Simulation summary

At the PBEsol level, TaTiRu4Rh2Al4 (space group I4mm) shows a ΔH$_f$ of -0.76 eV/atom. At the LDA level, La$_4$Zn$_2$O (lanthanum zinc oxide) (space group I4/mmm, #139) (remark: doubtful: it includes the strain energy of another functional's geometry) shows a ΔH$_f$ of -0.96 eV/atom. According to PET-MAD-S 1.6+D3(BJ) (machine-learned potential), ZnCdHg$_4$S$_2$Se$_4$ (space group Cm, #8) has a ΔH$_f$ of -0.45 eV/atom. At the SevenNet-l3i5 (machine-learned potential) level, Zr$_2$Pt$_3$Si$_4$ (zirconium platinum silicide) (space group Cmce, #64) shows a ΔH$_f$ of -0.91 eV/atom.